a-(B2O3)0.544(La2O3)0.211(SiO2)0.123(TiO2)0.123 | r2SCAN+rVV10 (remark: a learned potential made the glass) | phonon heat capacity Cv(100 K) in the harmonic approximation 0.232 J g⁻¹ K⁻¹ | phonon heat capacity Cv(150 K) in the harmonic approximation 0.334 J g⁻¹ K⁻¹ | phonon heat capacity Cv(200 K) in the harmonic approximation 0.418 J g⁻¹ K⁻¹ | phonon heat capacity Cv(250 K) in the harmonic approximation 0.488 J g⁻¹ K⁻¹ | phonon heat capacity Cv(300 K) in the harmonic approximation 0.547 J g⁻¹ K⁻¹ | phonon heat capacity Cv(400 K) in the harmonic approximation 0.639 J g⁻¹ K⁻¹
amorphous Sn55Ga29Al16 oxide | r2SCAN+rVV10 (remark: a learned potential made the glass) | phonon heat capacity Cv(500 K) in the harmonic approximation 0.515 J g⁻¹ K⁻¹ | phonon heat capacity Cv(600 K) in the harmonic approximation 0.534 J g⁻¹ K⁻¹
a-(ZnO)0.743(In2O3)0.12(Ga2O3)0.078(SnO2)0.06 | r2SCAN+rVV10 (remark: a learned potential made the glass) | phonon heat capacity Cv(500 K) in the harmonic approximation 0.514 J g⁻¹ K⁻¹ | phonon heat capacity Cv(600 K) in the harmonic approximation 0.528 J g⁻¹ K⁻¹
a-(SiO2)0.817(Al2O3)0.183 | r2SCAN+rVV10 (remark: a learned potential made the glass; the cells have voids) | phonon heat capacity Cv(500 K) in the harmonic approximation 0.983 J g⁻¹ K⁻¹ | phonon heat capacity Cv(600 K) in the harmonic approximation 1.05 J g⁻¹ K⁻¹
a-HfO2-ZrO2 (molar ratio 60:40) | r2SCAN+rVV10 (remark: a learned potential made the glass) | phonon heat capacity Cv(500 K) in the harmonic approximation 0.381 J g⁻¹ K⁻¹ | phonon heat capacity Cv(600 K) in the harmonic approximation 0.394 J g⁻¹ K⁻¹
a-Al0.73La0.27O0.64N0.57 | r2SCAN+rVV10 (remark: a learned potential made the glass) | phonon heat capacity Cv(500 K) in the harmonic approximation 0.629 J g⁻¹ K⁻¹ | phonon heat capacity Cv(600 K) in the harmonic approximation 0.657 J g⁻¹ K⁻¹
a-Ge32As28Se40 (at.%) | r2SCAN+rVV10 (remark: a learned potential made the glass) | phonon heat capacity Cv(500 K) in the harmonic approximation 0.322 J g⁻¹ K⁻¹ | phonon heat capacity Cv(600 K) in the harmonic approximation 0.324 J g⁻¹ K⁻¹
a-(Al2O3)0.342(MgO)0.658 | r2SCAN+rVV10 (remark: a learned potential made the glass) | phonon heat capacity Cv(500 K) in the harmonic approximation 1.05 J g⁻¹ K⁻¹ | phonon heat capacity Cv(600 K) in the harmonic approximation 1.10 J g⁻¹ K⁻¹
a-Ge46Te54 (at.%) | r2SCAN+rVV10 (remark: a learned potential made the glass) | phonon heat capacity Cv(500 K) in the harmonic approximation 0.241 J g⁻¹ K⁻¹ | phonon heat capacity Cv(600 K) in the harmonic approximation 0.242 J g⁻¹ K⁻¹
a-Ge45Te55 (at.%) | r2SCAN+rVV10 (remark: a learned potential made the glass) | phonon heat capacity Cv(100 K) in the harmonic approximation 0.192 J g⁻¹ K⁻¹ | phonon heat capacity Cv(150 K) in the harmonic approximation 0.217 J g⁻¹ K⁻¹ | phonon heat capacity Cv(200 K) in the harmonic approximation 0.227 J g⁻¹ K⁻¹ | phonon heat capacity Cv(250 K) in the harmonic approximation 0.232 J g⁻¹ K⁻¹ | phonon heat capacity Cv(300 K) in the harmonic approximation 0.235 J g⁻¹ K⁻¹ | phonon heat capacity Cv(400 K) in the harmonic approximation 0.238 J g⁻¹ K⁻¹
a-Ge32Te20S48 (at.%) | r2SCAN+rVV10 (remark: a learned potential made the glass) | phonon heat capacity Cv(500 K) in the harmonic approximation 0.375 J g⁻¹ K⁻¹ | phonon heat capacity Cv(600 K) in the harmonic approximation 0.379 J g⁻¹ K⁻¹
a-Ge30P10Te18Se42 (at.%) | r2SCAN+rVV10 (remark: a learned potential made the glass) | phonon heat capacity Cv(500 K) in the harmonic approximation 0.301 J g⁻¹ K⁻¹ | phonon heat capacity Cv(600 K) in the harmonic approximation 0.303 J g⁻¹ K⁻¹
a-(TiO2)0.58(Ta2O5)0.136(TeO2)0.284 | r2SCAN+rVV10 (remark: a learned potential made the glass) | phonon heat capacity Cv(100 K) in the harmonic approximation 0.176 J g⁻¹ K⁻¹ | phonon heat capacity Cv(150 K) in the harmonic approximation 0.267 J g⁻¹ K⁻¹ | phonon heat capacity Cv(200 K) in the harmonic approximation 0.338 J g⁻¹ K⁻¹ | phonon heat capacity Cv(250 K) in the harmonic approximation 0.392 J g⁻¹ K⁻¹ | phonon heat capacity Cv(300 K) in the harmonic approximation 0.431 J g⁻¹ K⁻¹ | phonon heat capacity Cv(400 K) in the harmonic approximation 0.483 J g⁻¹ K⁻¹
a-In9Ge10As29Se52 (at.%) | r2SCAN+rVV10 (remark: a learned potential made the glass) | phonon heat capacity Cv(500 K) in the harmonic approximation 0.304 J g⁻¹ K⁻¹ | phonon heat capacity Cv(600 K) in the harmonic approximation 0.306 J g⁻¹ K⁻¹
Ti64Ni36 metallic glass (at.%) | r2SCAN (remark: a learned potential made the glass) | phonon heat capacity Cv(500 K) in the harmonic approximation 0.469 J g⁻¹ K⁻¹ | phonon heat capacity Cv(600 K) in the harmonic approximation 0.473 J g⁻¹ K⁻¹
a-(La2O3)0.331(Ta2O5)0.244(GeO2)0.425 | r2SCAN+rVV10 (remark: a learned potential made the glass) | phonon heat capacity Cv(500 K) in the harmonic approximation 0.397 J g⁻¹ K⁻¹ | phonon heat capacity Cv(600 K) in the harmonic approximation 0.410 J g⁻¹ K⁻¹
a-Si0.55B0.45O0.63N0.77 | r2SCAN+rVV10 (remark: a learned potential made the glass) | phonon heat capacity Cv(500 K) in the harmonic approximation 1.07 J g⁻¹ K⁻¹ | phonon heat capacity Cv(600 K) in the harmonic approximation 1.16 J g⁻¹ K⁻¹
a-SiO1.58N0.28 | r2SCAN+rVV10 (remark: a learned potential made the glass) | phonon heat capacity Cv(100 K) in the harmonic approximation 0.235 J g⁻¹ K⁻¹ | phonon heat capacity Cv(150 K) in the harmonic approximation 0.385 J g⁻¹ K⁻¹ | phonon heat capacity Cv(200 K) in the harmonic approximation 0.515 J g⁻¹ K⁻¹ | phonon heat capacity Cv(250 K) in the harmonic approximation 0.627 J g⁻¹ K⁻¹ | phonon heat capacity Cv(300 K) in the harmonic approximation 0.722 J g⁻¹ K⁻¹ | phonon heat capacity Cv(400 K) in the harmonic approximation 0.867 J g⁻¹ K⁻¹
a-(ZnO)0.385(MgO)0.373(In2O3)0.18(Ga2O3)0.062 | r2SCAN+rVV10 (remark: a learned potential made the glass) | phonon heat capacity Cv(500 K) in the harmonic approximation 0.571 J g⁻¹ K⁻¹ | phonon heat capacity Cv(600 K) in the harmonic approximation 0.588 J g⁻¹ K⁻¹
a-(Al2O3)0.439(SiO2)0.561 | r2SCAN+rVV10 (remark: a learned potential made the glass) | phonon heat capacity Cv(100 K) in the harmonic approximation 0.245 J g⁻¹ K⁻¹ | phonon heat capacity Cv(150 K) in the harmonic approximation 0.410 J g⁻¹ K⁻¹ | phonon heat capacity Cv(200 K) in the harmonic approximation 0.553 J g⁻¹ K⁻¹ | phonon heat capacity Cv(250 K) in the harmonic approximation 0.671 J g⁻¹ K⁻¹ | phonon heat capacity Cv(300 K) in the harmonic approximation 0.767 J g⁻¹ K⁻¹ | phonon heat capacity Cv(400 K) in the harmonic approximation 0.907 J g⁻¹ K⁻¹
Ta38Ni26W14B22 metallic glass (at.%) | r2SCAN (remark: a learned potential made the glass) | phonon heat capacity Cv(500 K) in the harmonic approximation 0.210 J g⁻¹ K⁻¹ | phonon heat capacity Cv(600 K) in the harmonic approximation 0.213 J g⁻¹ K⁻¹
a-Zr0.61Hf0.39O0.8N0.8 | r2SCAN+rVV10 (remark: a learned potential made the glass) | phonon heat capacity Cv(500 K) in the harmonic approximation 0.388 J g⁻¹ K⁻¹ | phonon heat capacity Cv(600 K) in the harmonic approximation 0.401 J g⁻¹ K⁻¹
a-(ZrO2)0.782(Y2O3)0.117(HfO2)0.101 | r2SCAN+rVV10 (remark: a learned potential made the glass) | phonon heat capacity Cv(500 K) in the harmonic approximation 0.503 J g⁻¹ K⁻¹ | phonon heat capacity Cv(600 K) in the harmonic approximation 0.519 J g⁻¹ K⁻¹
a-C61Si28H6N5 (2.060 g/cc) | r2SCAN+rVV10 (remark: a learned potential made the glass) | phonon heat capacity Cv(500 K) in the harmonic approximation 1.12 J g⁻¹ K⁻¹ | phonon heat capacity Cv(600 K) in the harmonic approximation 1.22 J g⁻¹ K⁻¹